Computed values

rev-vdW-DF2 run on Nb cluster with 3 atoms on a free-standing MoS₂ single layer containing V_S at one in 16 top S sites, most stable configuration found, no reaction with the surface (remark: the same calculation in r2SCAN+rVV10 missed its lab check; rests on an intact structure that is metastable against reacting with the surface; the flat form isn't level) finished: E_f/atom, referenced to the bulk metal = 1.98 eV
rev-vdW-DF2 run on 6-atom Ni nanocluster on the clean (101̄0) face of wurtzite-type ZnO, most stable configuration found, no reaction with the surface (remark: the same calculation in r2SCAN+rVV10 missed its lab check) finished: E_f/atom, referenced to the bulk metal = 1.38 eV, E_frag (4 + 2 atoms, fragments adsorbed) = 1.55 eV
RPBE run on 6-atom Zn cluster on H-terminated Ru(0001), H in fcc sites at full monolayer coverage, most stable configuration found, no reaction with the surface (remark: the same calculation in r2SCAN+rVV10 missed its lab check; a larger cell may hold a lower, longer shape; rests on an intact structure that is metastable against reacting with the surface) finished: E_f/atom, referenced to the bulk metal = 0.41 eV, mean adsorption energy per atom relative to free atoms (positive = exothermic) = 0.33 eV, E_frag (4 + 2 atoms, fragments adsorbed) = 0.48 eV, E_frag (3 + 3 atoms, fragments adsorbed) = 0.36 eV
rev-vdW-DF2 run on a 5-atom Ru cluster on α-cristobalite SiO2(101) with 4.9 Cl per nm², lowest form found, unreacted with the surface (remark: the same calculation in r2SCAN+rVV10 missed its lab check; rests on an intact structure that is metastable against reacting with the surface; the heaped form may be barely stable, or a saddle) finished: E_f/atom, referenced to the bulk metal = 3.30 eV, mean adsorption energy per atom relative to free atoms (positive = exothermic) = 3.86 eV, E_frag (3 + 2 atoms, fragments adsorbed) = 6.19 eV